Calculated properties

* Y5Sn2Si2 (Cmce): r2SCAN meta-GGA mean interband ε2 from 800 to 2500 nm 26
* Ba2NiRuO6 (P63/mmc): r²SCAN+U field gradient Vzz (Ni) -0.66 ×10²¹ V/m², field gradient's asymmetry (Ni) 0.00, quadrupole coupling size (Ni) 2.57 MHz, highest NQR line (Ni) 1.29 MHz, field gradient Vzz (Ru) 1.26 ×10²¹ V/m², field gradient's asymmetry (Ru) 0.00